Calculated properties

Crystal; Symmetry; Method; Result
CaNiIrGe₂; No. 119; DFT-r2SCAN; "lightness (L*) 71; a* value 8; b* 3; colour coordinate C* (CIELAB) 9"
Sn₆AsTe₃S₂; No. 12; r2SCAN+rVV10; "spectral extent of optical hyperbolicity 0.00 eV; average interband ε₂ between 800 and 2500 nm 21"